Calculated properties

Within AM05, Pt2ZnSi2 in C2/m is found to have an energy of formation of -0.54 eV/atom.
Zr12AlIn5N6 in No. 189 was studied in DFT-r2SCAN, where its energy of formation equals -1.24 eV/atom.
AgAu3Sb4Te4 in No. 8 was studied in DFT-HSE06 (remark: doubtful: it relaxed to a cell whose proportions differ from the given one's by over 8%), where its energy of formation equals -0.04 eV/atom.
Within MS0, CsRbAuCl in No. 160 (remark: doubtful: it includes the strain energy of another functional's geometry) is found to have an energy of formation of -1.15 eV/atom.
Sc3HfCu2 in P4/mmm was studied in vdW-DF3-opt1 (remark: doubtful: it includes the strain energy of another functional's geometry), where its energy of formation equals -0.18 eV/atom.
VRu4Ge3 in No. 139 was studied in r2SCAN+D3(BJ)-ATM (remark: doubtful: it includes the strain energy of another functional's geometry), where its energy of formation equals -0.31 eV/atom.
Within revTPSS, SrSiO3 in R-3m (remark: doubtful: it includes the strain energy of another functional's geometry) is found to have an energy of formation of -2.91 eV/atom. As measured, SrSiO3 (C2/c) has a formation enthalpy of -371.2 kcal/mol (single crystal, 298 K).
MgPb2S3 in No. 71 was studied in r2SCAN+rVV10, where its energy of formation equals -1.01 eV/atom.
H4MnS2Cl2 in No. 12 was studied in rev-vdW-DF2, where its energy of formation equals -0.46 eV/atom.
ordered RbMo0.5W0.5Br6 in No. 166 was studied in PET-OMat-S (machine-learned potential), where its energy of formation equals -0.97 eV/atom.
Ti3VO8 in C222 was studied in DFT-HSE06 (remark: doubtful: it includes the strain energy of another functional's geometry), where its energy of formation equals -3.08 eV/atom.
Rh2CoSn in I4/mmm was studied in MS1 (remark: doubtful: it includes the strain energy of another functional's geometry), where its energy of formation equals -0.37 eV/atom.